Computed values

HISS run on dangling bond on a Ga atom bonded to three N, with Br added, near the interface of SiO2 on the polar orientations of GaN, d = 0.7 Å into GaN, interface 1: Ga-polar GaN(0001)/SiO2 (remark: one site in one model; the site was built around H, so may be tight; a lower structure may be missing; the passivant doesn't stay bonded at the defect; the defect moves or rebonds away from this site; not checked against measurements) finished: energy change upon passivation, with atoms supplied by or released as Br2 molecules and the Fermi energy at the center of the GaN bandgap (negative when exothermic) = -0.52 eV, reaction energy of passivation by HBr with 1/2 H2 released (negative if exothermic), EF at mid-gap of GaN = 0.04 eV
ωB97X-D3(BJ) run on homogeneous gas reaction SiH3N(CH3)2 + O → SiH3N(CH2)(CH3) + OH (abstraction by O) finished: ΔSr(T = 298 K, P = 1 bar) = 34.4 J/(mol K), ΔZPVE from reactants to products = -14.5 kJ/mol
r2SCAN+rVV10//rev-vdW-DF2 run on reaction MoO2(acac)2* → MoO(acac)2* + O* on Mo(110) precovered with 1.1 acac per nm², 1.75 nm² cell, acac: acetylacetonate (remark: the same calculation in rev-vdW-DF2 missed its lab check on clean surfaces' barriers; the saddle has no imaginary mode on a rigid slab; the search may have missed a lower arrangement of the layer; the clean surface's value is doubtful) finished: ΔΔE_TS (covered − clean, each vs. gas phase) = -0.01 eV
PBEsol on HSE06 geometries run on 4H-silicon carbide [No. 186], F on the C site adjacent to vanadium on the Si site, 4H polytype, charge +3, spin 1/2, on the quasi-cubic site of C and the quasi-cubic site of Si, about C1 symmetry, nucleus: C with 3 Si at 1.86 to 1.87 Å and 1 V at 1.96 Å, 1.96 Å from the atom with the most spin finished: ¹³C Fermi contact term a = -11.0 MHz, anisotropic ¹³C HFC A_aniso (A∥ = A_iso + 2A_aniso) = 3.90 MHz, spin density integrated over the atom's Voronoi cell = 0.036 electrons
rev-vdW-DF2 run on outward diffusion of N at the Al-terminated γ-TiAl(110) surface, indices of the four-atom cell, the most weakly bound atom of an adsorbed layer of 4.4 N atoms/nm² (3 per cell), with the others left on the surface, from its most stable site 2.15 to 5 Å deep to that up to 2.15 Å deep (remark: not checked against measurements; the shallow and deep sites lie at nearly one depth) finished: overall barrier height excluding zero-point energy = 2.17 eV, ΔZPE‡ = -0.03 eV, frequency prefactor evaluated at 300 °C = 8.2e+12 s⁻¹
PBEsol run on amorphous HfO2 surface model (OH coverage = 6.7 nm⁻²), band of the antisymmetric deformation of CH3 bonded to Si (6 modes per cell) at the reacting site after the step O-H* + SiMe3(NMe2) → O-SiMe3* + HNMe2, 1.2 nm² surface cell (remark: not checked against measurements; one small patch, and a learned potential made the glass; the product may have lower forms; rough, from few k-points) finished: per-cell infrared absorption intensity summed over x and y in the surface plane = 11 km/mol
RPBE run on diplatinum silicide [No. 139], fully relaxed (011)[100] shear deformation (remark: the same calculation in r2SCAN missed its lab check; the crystal gives way abruptly) finished: ideal shear strength (ISS) taken as the first peak in true stress = 7.28 GPa
RPBE run on Zr at the coincidence interface of Rh(111) with Si-terminated 3C-SiC(111), one solute atom per 0.75 nm², matched at 4:3 surface cells, rotated by 30°, SiC strained by 0.7% and 0.7% (remark: the same calculation in r2SCAN missed its lab check; an idealized interface, with no sites tried inside the SiC; the conductor would break within itself first; includes a transfer of charge that parted faces wouldn't have) finished: Rice-Wang strengthening energy per solute atom (positive = strengthening, negative = embrittling), solute remaining on the SiC surface = 2.21 eV
HSE06 ΔSCF run on Si3N4 with an overlayer of SiO2, O atom (bonded to 1 Si at 1.64 Å and 1 As at 1.83 Å with an angle of 110°; bonded to the added As; 0.9 Å into the amorphous Si3N4 from the interface) at a Si dangling bond (backed by two N and one O) with As in place of the Si (charge -1; spin moment 1 μB; 0.1 Å into the amorphous Si3N4 from the interface) in a stack (remark: atoms' shifts narrowly missed their lab check; one small model of the interface; the mean of any spin-split line; includes this model's interface dipole) finished: O 1s XPS peak shift toward higher binding energy from the average position inside the amorphous SiO2 before the defect is introduced = -2.17 eV
r²SCAN run on non-crystalline In-Zn oxide of metal composition In:Zn = 1:2, 12 O atoms (those within 4 Å of the defect) at interstitial H (charge -1; as H on metal; nearest metals Zn at 1.8 Å, In at 2.0 Å, Zn at 2.8 Å, Zn at 3.0 Å and In at 3.0 Å) (remark: not checked against measurements; a learned potential made the glass; usually not the lowest form at this charge; without the cell's charged background, about 0.2 eV higher per unit of positive charge) finished: average defect-induced change in the initial-state O 1s binding energy of the same atoms = -0.17 eV
B3LYP-D4/C-PCM run on the aqueous oxidation of the Si-C bond of Si(OH)F2-CH2SiH3 (a cluster model of SiC or SiCO) by H2SO5, 3 further explicit waters, etchant at 1 mol/L, its parts already together, multistep oxidation (remark: this method missed its lab check) finished: increase in Gibbs energy at 25 °C across the pair of points setting the barrier in ωB97M-V = 115.4 kJ/mol
r2SCAN on HSE06 geometries run on β-gallia [No. 12], C_{O}-Mg_{Ga} associate, charge +2, spin 1/2, on the O site with 3 Ga at a mean 1.91 Å and the Ga site with 6 O at a mean 2.00 Å, about C1 symmetry, nucleus: Ga with 3 O at 1.81 to 1.86 Å and 1 C at 2.01 Å, 2.01 Å from the atom with the most spin finished: ⁶⁹Ga quadrupolar coupling constant CQ = -35.2 MHz, spin density integrated over the atom's Voronoi cell = 0.013 electrons
r2SCAN+rVV10 run on amorphous TiSi2O6 network, one N2 molecule, energetically preferred site in one glass model, centered 3.07 Å from the nearest atom of the unperturbed network, closest approach N–O at 2.94 Å (remark: not checked against measurements; a learned potential made the glass) finished: incorporation energy relative to the isolated gas species (negative if bound) = -0.31 eV, zero-point energy correction to the solution energy = 0.03 eV
PBEsol ΔSCF on r2SCAN+rVV10 geometries run on bare Ti(0001), surface Ti atom (bonded to H and 9 Ti, and to N of the adsorbate; 0.1 Å above the adsorbate-free surface's top heavy atom) beside the adsorbed product of the step NH3 → NH2* + H* (NH3 dissociates at a bond to H), coverage 0.84 per nm² (remark: its lab check passed, but had no case like this; the product may have lower forms) finished: Ti 2p3/2 core-level binding energy relative to EF (calibrated against one experimental peak) = 453.85 eV, binding energy offset of the titanium 2p3/2 photoemission peak from the substrate's own peak = 0.11 eV
DD-r2SCAN + one-dimensional multiphonon theory with HSE06 coupling run on rutile titania, point defect Os_{Ti}, net spin moment: 1 μB for charge -1, 0 μB for charge -2 (remark: the spin is unsure; depends on the cell's size; other routes probably dominate; such values missed their lab check badly, and real capture can be far faster) finished: direct NMP electron capture cross section, 300 K, charge state -1 = 1.2e-17 cm²
r2SCAN+rVV10//rev-vdW-DF2 run on reaction Ni(dmap)2* → Ni(CH3N(CH3)CH2C(CH3)O)(dmap)* + H* on Ni/Si-terminated NiSi(111) precovered with 2.6 N(CH3)2 per nm², 1.54 nm² cell, dmap: 1-dimethylamino-2-propoxide (remark: the same calculation in rev-vdW-DF2 missed its lab check on clean surfaces' barriers; the layer rearranges into a higher form than its reference, and a lower one may exist; a lower path, on which other bonds change too, may exist; any barrier to entering the layer is left out) finished: energy of the activated complex relative to the reactant in the gas phase = -0.80 eV
r2SCAN+rVV10 run on bare p(2x2) Si(100) slab with buckled Si–Si dimers, band of the Si-N stretch of N bonded to two C and Si (mixed with the symmetric N-C stretch of CH3 bonded to N; one mode per cell) at the reacting site after the step SiMe3(NMe2) → SiMe3* + NMe2*, 1.2 nm² surface cell (remark: not checked against measurements; the product may have lower forms) finished: infrared band strength per cell for out-of-plane polarisation = 3.8 km/mol
ωB97M-V/SMD//B3LYP-D4 run on the aqueous cleavage of the Si-O bond of SiF3-OGa(OH)2(H2O) (a cluster model of a silicate of Ga) by HF2⁻, 3 further explicit waters, etchant at 1 mol/L, an alternative to the lowest path found, associative path (remark: this method missed its lab check; the metal has fewer neighbors than in many solids, so may react far more easily than its film; the metal may hold too few waters; forms with a further bridge, which can be much lower, were left out) finished: free energy of activation ΔG_act (25 °C, max. rise from reactants or any prior minimum) = 51.8 kJ/mol
rev-vdW-DF2 run on clean (110) facet of RuO2, ordered monolayer of the alcohol C4H10O (R-OH → RO* + H*, R = butyl, H* on a surface anion), 2-molecule cell, 5.1 molecules/nm² (remark: this kind of calculation missed its lab check; r2SCAN+rVV10's magnetism here may be an artefact; such changes were mostly too negative; protons moved, so the layer isn't quite the equation's product; without spin, though the layer may be magnetic) finished: ΔΦ = -1.40 eV
r2SCAN on r2SCAN+rVV10 geometries run on substitutionally V-doped HfS2 (P-3m1, 4.17% of Hf sites, 6.2×10²⁰ cm⁻³), bulk layered material, ordered neutral dopants, lattice constants fixed at pristine r2SCAN+rVV10 values, SOC neglected (remark: not checked against measurements) finished: computed mean energy of the minority-spin V d level in the gap (above the valence band edge) = 1.27 eV, computed bottom of the minority-spin V d level in the gap (above the valence band edge) = 1.17 eV, computed top of the minority-spin V d level in the gap (above the valence band edge) = 1.30 eV, filling of the minority-spin V d level in the gap = 0.0 %, share on V of the minority-spin V d level in the gap = 67 %
r2SCAN+rVV10//rev-vdW-DF2 run on reaction Ti(CH3)2(Cp)* → Ti(CH3)(Cp)* + CH3* on Si/Ti-terminated Ti5Si3(0001) (remark: this method puts whole depositions too far uphill; run without spin, with rev-vdW-DF2's change with spin added; the program warned about an electronic state) finished: ΔEr (each adsorbed species calculated separately) = -0.93 eV
HSE06 on r2SCAN+rVV10 geometries run on Sc-doped polar orthorhombic Hf0.5Zr0.5O2 (Pca2₁) with Sc on 12.5% of cation sites and charge-compensating vacancies on 3.12% of O sites, lattice-matched to the polar phase's (001) plane under 0% biaxial strain, own minimum-energy orientation, cation disorder from a single Hf14Zr14Sc4O62 SQS (remark: not checked against measurements) finished: computed Eg (counting any defect levels) = 5.23 eV
B3LYP-D4/C-PCM run on the intermediate in the aqueous cleavage of the Si-O bond of Si(CH3)(OH)2-OSiH3 (a cluster model of a low-k organosilicate) by acid hydrolysis with H3O⁺, no further explicit waters, etchant at 1 mol/L, associative path; at this point: adduct finished: length of the Si–O bond to the leaving group = 1.952 Å
HSE06-D3(BJ)//r2SCAN+rVV10 run on bare α-quartz SiO2(0001), closed by siloxane bridges, etch step (*O)2SiF2 + HF(g) + H2O(g) → (*O)SiF3 + *OH + H2O(g) (HF breaking the Si-O back bond, with H2O as the proton's relay; once the site has reacted with 2 HF), 1.44 nm² cell (remark: not checked against measurements; a better way to the gas may need less) finished: E_des of the gaseous product = 0.60 eV
RPBE//rev-vdW-DF2 run on Si3H8 adsorbed on Si-terminated NiSi2(111) precovered with 15.6 Si per nm², 1.15 nm² cell (remark: the same calculation in rev-vdW-DF2 missed its lab check on clean surfaces) finished: adsorption energy (negative values indicate binding) = 0.31 eV, change in adsorption energy relative to the clean surface (positive = weaker binding) = 0.02 eV
PBEsol ΔSCF on HSE06 geometries run on HfO2 on Ge(001), Ge atom (bonded to 3 Ge at 2.51 to 2.61 Å; 0.0 Å from the defect's centre; 0.2 Å into the Ge from the interface) at a Ge dangling bond (backed by three Ge) (charge -1; 0.2 Å into the Ge from the interface) in a stack (remark: atoms' shifts narrowly missed their lab check; one small model of the interface) finished: Ge 2p CLS vs. the average BE inside defect-free Ge = -0.79 eV, Ge 2p ΔBE (initial-state part, ref. mean BE inside the Ge without the defect) = -0.82 eV, core-hole relaxation contribution to the Ge 2p photoelectron binding-energy shift, with zero at the mean line inside the defect-free germanium = 0.03 eV
r²SCAN run on amorphous In-Ga-Zn-O (In:Ga:Zn = 2:3:1), In atom (bonded to 6 O; 3.97 Å from the defect) at interstitial H (charge -1; as a hydroxyl; nearest metals Zn at 2.3 Å, Zn at 2.4 Å, Ga at 2.5 Å, Ga at 2.6 Å and Zn at 2.7 Å) (remark: such values missed their lab check, which had only other elements; a learned potential made the glass; metals trap two of the electrons, and in HSE06 such forms are almost never as stable as charge +1) finished: ¹¹⁵In quadrupolar coupling constant C_Q = -232 MHz, ηQ = 0.70
r²SCAN run on amorphous In-Ga-Zn-O (In:Ga:Zn = 1:1:2), O atom (bonded to 1 Ga and 2 Zn; to 1 In, 1 Ga and 2 Zn without the defect; 2.80 Å from the defect) at an O vacancy (charge 0; the missing O was bonded to 1 In and 2 Zn; nearest metals Zn at 1.9 Å, Zn at 2.0 Å, Ga at 2.7 Å, In at 2.7 Å and Zn at 3.5 Å) (remark: not checked against measurements; a learned potential made the glass; with the core hole its sign may differ) finished: initial-state oxygen 1s core-electron binding energy minus its mean value in the film without defects = -0.09 eV, O 1s binding energy shift in the initial-state approximation, relative to the same atom without the defect = -0.33 eV
r²SCAN run on amorphous In-Zn oxide (In:Zn = 1:3), O atom (bonded to 1 In and 3 Zn; to 3 Zn without the defect; 2.45 Å from the defect) at interstitial H (charge -1; as H on metal; nearest metals Zn at 1.6 Å, Zn at 1.7 Å, Zn at 2.8 Å, Zn at 3.1 Å and Zn at 3.2 Å) (remark: not checked against measurements; a learned potential made the glass; usually not the lowest form at this charge; includes a lasting rearrangement of the glass; without the cell's charged background, about 0.2 eV higher per unit of positive charge; with the core hole its sign may differ) finished: initial-state oxygen 1s core-electron binding energy minus its mean value in the film without defects = -0.36 eV, O 1s binding energy shift in the initial-state approximation, relative to the same atom without the defect = -0.11 eV
r²SCAN run on amorphous In-Ga-Zn-O (In:Ga:Zn = 2:1:2), Zn atom (bonded to 4 O; 2.87 Å from the defect) at interstitial H (charge -1; as H on metal; nearest metals In at 1.8 Å, In at 2.2 Å, Ga at 2.7 Å, Zn at 2.8 Å and Ga at 2.9 Å) (remark: not checked against measurements; a learned potential made the glass; usually not the lowest form at this charge; without the cell's charged background, about 0.2 eV higher per unit of positive charge; with the core hole its sign may differ) finished: initial-state zinc 1s core-electron binding energy minus its mean value in the film without defects = -0.02 eV, Zn 1s binding energy shift in the initial-state approximation, relative to the same atom without the defect = -0.24 eV
RPBE on rescaled r2SCAN geometries run on platinum dialuminide [No. 225], free-standing (110) slab, 2.29 nm thick,, 11-atomic-layer-thick film (remark: not checked against measurements) finished: per-atom excess energy E_exc vs. bulk (0 K) = 0.115 eV atom⁻¹, excess energy per unit nominal surface area at 0 K = 1.20 J/m2
HSE06 (relaxed in HSE06) run on F-doped amorphous In-Ga-O (one F_O, In:Ga = 1:5), at the oxygen position bound to gallium at 1.91, 2.06 and 2.07 Å and to indium at 2.33 Å before defect formation (remark: a learned potential made the glass; not checked against measurements; one site in one model) finished: Fermi level, counted upwards from the conduction band minimum, at which the ion takes two electrons and parts into a neutral O vacancy and a distant ion (charge +1) = 0.54 eV